Computed values

crystal; system; method; d(H-C) of the new bond, product [angstrom]
otherwise H-covered 4H-SiC(000-1); "reaction H2(g) + Cl* → H* + HCl(g) (exchange with a surface group; the two bonds swap partners) at a surface C atom, a neighbouring C bears H, 0.98 nm² cell"; r2SCAN+rVV10; 1.10